Calculated properties

ZrSnSe$_2$Te$_2$ (P-6m2, #187), at a pressure of 3 GPa; MS2; calculated band-gap energy 0.00 eV